{"compound": "Si-Br bond scission by H₃PO₄ in the halogen-etched Si model cluster Si(SiH₃)₃-Br in water", "system": "3 further explicit waters, etchant at 1 mol/L, associative path", "method": "ωB97M-V/SMD//B3LYP-D4", "remark": "this method missed its lab check; rough, as its top isn't a saddle", "Gibbs energy barrier at 25 °C (largest rise from the reactants or any minimum reached first) [kJ/mol]": 49.7, "log10 of the Eyring rate per bond in s⁻¹ (25 °C, 1 mol/L of etchant)": 4.1, "log10 of the second-order Eyring rate constant per bond in L mol⁻¹ s⁻¹ (25 °C, dilute limit)": 4.1}
{"compound": "aqueous-phase silicon–nitrogen bond hydrolysis assisted by HF in silicon nitride modeled as the Si(NHSiH₃)₂(OH)-NHSiH₃ cluster", "system": "3 further explicit waters, etchant at 1 mol/L, associative path", "method": "PBE0-D3(BJ)/SMD//B3LYP-D4", "remark": "this method missed its lab check; ωB97M-V's Si-N barriers are far below those from measured etch rates", "Gibbs energy barrier at 25 °C (largest rise from the reactants or any minimum reached first) [kJ/mol]": 67.0, "log10 of the Eyring rate per bond in s⁻¹ (25 °C, 1 mol/L of etchant)": 1.0}
{"compound": "the aqueous cleavage of the Si-N bond of Si(OH)3-NH2 (a cluster model of silicon nitride) by acid hydrolysis with H3O⁺", "system": "3 further explicit waters, etchant at 1 mol/L, associative path", "method": "ωB97M-V/C-PCM//B3LYP-D4", "remark": "this method missed its lab check; ωB97M-V's Si-N barriers are far below those from measured etch rates", "Gibbs energy barrier at 25 °C (largest rise from the reactants or any minimum reached first) [kJ/mol]": 29.2, "log10 of the Eyring rate per bond in s⁻¹ (25 °C, 1 mol/L of etchant)": 7.7}
{"compound": "aqueous cleavage of the B-O bond of [B(OH)3-OSiH3]⁻ (a cluster model of borosilicate glass) by water", "system": "3 further explicit waters, in pure water, dissociative path", "method": "ωB97M-V/C-PCM//B3LYP-D4", "remark": "this method missed its lab check", "Gibbs energy barrier at 25 °C (largest rise from the reactants or any minimum reached first) [kJ/mol]": 39.0, "log10 of the Eyring rate per bond in s⁻¹ (25 °C, in pure water)": 6.0}
{"compound": "cleavage of the Zr–O bond of the zirconium silicate cluster model Zr(OH)₃-OSi(OH)₃ by OH⁻ in water", "system": "3 further explicit waters, etchant at 1 mol/L, hydrolysis", "method": "LC-ωPBE-D3(BJ)/SMD//B3LYP-D4", "remark": "this method missed its lab check; the metal has fewer neighbors than in many solids, so may react far more easily than its film; the metal may hold too few waters; ωB97M-V's barriers on metals are below measured ones; forms with a further bridge, which can be much lower, were left out", "Gibbs energy barrier at 25 °C (largest rise from the reactants or any minimum reached first) [kJ/mol]": 46.7, "log10 of the Eyring rate per bond in s⁻¹ (25 °C, 1 mol/L of etchant)": 4.6}
{"compound": "aqueous cleavage of the Si-O bond of Si(OH)2-O in the ring Si(OH)2O(Si(OH)2O) (a cluster model of strained SiO2) by water", "system": "3 further explicit waters, in pure water, associative path", "method": "LC-ωPBE-D3(BJ)/SMD//B3LYP-D4", "remark": "this method missed its lab check", "Gibbs energy barrier at 25 °C (largest rise from the reactants or any minimum reached first) [kJ/mol]": 16.4, "log10 of the Eyring rate per bond in s⁻¹ (25 °C, in pure water)": 9.9}
{"compound": "reaction in which HO₂⁻ in water oxidizes the silicon–silicon bond of the Si model cluster SiH₂(OH)-SiH₃", "system": "3 further explicit waters, etchant at 1 mol/L, multistep oxidation", "method": "DLPNO-CCSD(T)/CBS//B3LYP-D4 plus ωB97M-V/SMD solvation", "remark": "this method missed its lab check", "Gibbs energy barrier at 25 °C (largest rise from the reactants or any minimum reached first) [kJ/mol]": 30.3, "log10 of the Eyring rate per bond in s⁻¹ (25 °C, 1 mol/L of etchant)": 7.5}
{"compound": "Si nitride Si-N bond cleavage by H₂PO₄⁻ (Si(NH₂)₃-NH₂ cluster, aqueous phase)", "system": "3 further explicit waters, etchant at 1 mol/L, associative path", "method": "ωB97M-V/C-PCM//B3LYP-D4", "remark": "this method missed its lab check; ωB97M-V's Si-N barriers are far below those from measured etch rates", "Gibbs energy barrier at 25 °C (largest rise from the reactants or any minimum reached first) [kJ/mol]": 47.0, "log10 of the Eyring rate per bond in s⁻¹ (25 °C, 1 mol/L of etchant)": 4.6}